Computed values

- ordered Ge$_{1.5}$Si$_{1.5}$N$_4$ in C2, No. 5: r²SCAN (remark: doubtful) harmonic average of the effective mass of holes over crystal directions 1.444 m_0
- LiAsF$_6$ in R-3, No. 148, uniaxial [11-20] strain of -2%: PET-OMAD-S (machine-learned potential) V/N 12.1 A^3/atom
- ZnIn2Se4 in I-4, +2% biaxial strain in the (001) plane, other dimensions held: GGA-PBEsol lowest optical-branch frequency at the BZ center (negative for an imaginary mode) 65.53 cm^-1
- Co3Au3Sn2 in R3m, at 6 GPa: optB88-vdW magnetic moment 0.43 Bohr magnetons per atom
- ordered AlP$_{0.8}$As$_{0.2}$ in I-4, No. 82: PET-MAD-S 1.6+D3(BJ) (machine-learned potential) V/N 20.7 A^3/atom
- ordered PbZr$_{0.5}$Ti$_{0.5}$O$_3$ in I4/m, No. 87, +1.5% equibiaxial strain in (001): GGA-PBEsol cell length a 5.737 Å, lattice parameter c 8.027 Å, mass per unit volume 8.165 g/cm³, average nearest-neighbor distance 2.116 Å, minimum distance from Pb to its nearest neighbors 2.652 Å, maximum distance from Pb to its first-shell neighbors 3.071 Å
- ordered Sn$_{0.5}$Ge$_{0.5}$O$_2$ in P-3m1, No. 164, (0001) in-plane biaxial strain of +2%, no out-of-plane cell relaxation: DFT-LDA calculated E$_g$^dir 1.911 eV
- PbSn3O4, sheet: HSE06@PBE calculated E$_g$^dir 3.602 eV
- Li2Co3SbO8 in R-3m: r²SCAN calculated band-gap energy 1.61 eV
- ordered LiGa$_{0.5}$Al$_{0.5}$O$_2$ in C2/m, No. 12: GGA-PBEsol ΔH$_f$ -2.45 eV per atom
- Fe2SSe in P4/nmm, +3% biaxial strain in the (001) plane: rev-vdW-DF2 (remark: doubtful) DOS within ~0.2 eV of E$_F$ 0.632 states/eV per atom, total energy per atom referenced to zero strain 17.09 meV/atom, direction-averaged in-plane stress σ$_{ip}$ (positive for tension) 5.176 GPa
- Pb$_4$SnSe$_5$ in I4/mmm, No. 139: GFN1-xTB (tight binding) B$_0$ 98 GPa